formula  symmetry  case  functional  result
(11-20) LiAlS2 surface  P3m1, #156  t_film = 9.4 Å  PBEsol+D3  ionisation energy 5.84 eV
PbSi2Ge3  Cm, #8  -  PBEsol  mean density of states in a window of roughly ±0.4 eV centred on E_F 0.104 states/eV per atom
Ga3AlO6  R3  neutral Ga vacancy (site 3 of 3), 40-atom cell  r2SCAN+D4  total magnetization of the cell 3 μB; maximum site-projected spin moment 0.586 μB
W4SeTe7  Pm  neutral Se-on-Te antisite (site 4 of 7), 24-atom cell, from the pure elements  rev-vdW-DF2  defect formation enthalpy ΔH_f -0.67 eV